AlCl3 adsorbed on Al-terminated RuAl(100) precovered with 1.9 chd per nm² (1.61 nm² cell, chd: 1,3-cyclohexadiene) was studied in rev-vdW-DF2 (remark: this method missed its lab check on clean surfaces; the clean surface's cell may differ in width), where its change in adsorption energy from the clean surface (positive if weaker) equals -0.16 eV.